DFT results

monoclinic Be₂HgTe₃ (space group #9) was studied in derived from AMSET without the carriers' screening of phonons (r2SCAN's bands fitted to HSE06's, with spin-orbit coupling), and from the phonons' Boltzmann equation (r2SCAN), where its peak p-type ZT at 900 K with the lattice thermal conductivity scaled from 300 K equals 0.91. Within derived from AMSET without the carriers' screening of phonons (r2SCAN's bands fitted to HSE06's, with spin-orbit coupling), and from the phonons' Boltzmann equation (r2SCAN), tetragonal BeMgSi₂P₄ (space group #82) is found to have a peak p-type ZT at 900 K with the lattice thermal conductivity scaled from 300 K of 0.296.